DFT results

When perovskite SrTiO$_{3}$:Hf (1 Hf_Ti per 4 f.u.) (film orientation: (001), biaxial strain: +1%, space group: P1, axes: pseudocubic with a ≤ b, single domain, temperature: 0 K, fixed strain) is calculated with r2SCAN+rVV10 with PBEsol's Born charges and ε∞ (remark: this method missed its lab check; for one orientation of the dopants; the cell is polar, so this may be a frozen ferroelectric's response; omits the quantum motion that keeps real SrTiO3 non-polar), the directionally averaged static relative permittivity ε$_{r}$ is 63.7, the zero-frequency dielectric constant for E ⊥ film plane is 58.1, the static relative permittivity along the a axis is 63.8, the static permittivity ε$_{b}$ is 69.1 and the c-axis static dielectric constant is 58.1.
When Y-doped monoclinic Hf$_{0.5}$Zr$_{0.5}$O$_{2}$ (P21/c) with Y on 12.5% of cation sites and charge-compensating vacancies on 3.12% of O sites (polar-phase (001) in-plane lattice, ε$_{∥}$ = -2%, this phase in its lowest-energy epitaxial orientation, single quasirandom Hf$_{14}$Zr$_{14}$Y$_{4}$O$_{62}$ supercell) is calculated with LDA (remark: not checked against measurements), the mean static dielectric constant at fixed strain is 17.3, the out-of-plane static dielectric constant (constant strain, long axis parallel to the film normal, twofold axis perpendicular to it) is 15.4, the mean electronic dielectric constant is 5.01, the lowest eigenvalue of the clamped static dielectric tensor is 15.3, the intermediate principal static dielectric constant (strain-clamped) is 17.8 and the highest principal static relative permittivity at constant strain is 18.9.